Calculated properties

compound  space group  system  functional  remark  result
TaSn₃S₇Se  P3m1  substitutional Nb impurity at the Ta site (Nb_Ta), 1/4 substitution  r2SCAN+D3(BJ)  -  density of states N(E) averaged over approximately EF ± 0.4 eV 0.184 states/eV per atom
Cu₂SiTe₄  I-42m  neutral vacancy on the Cu sublattice (V_Cu), relative to the pure elements, supercell of 35 atoms  r2SCAN+SOC  doubtful: it includes the strain energy of another functional's geometry  E_f 0.91 eV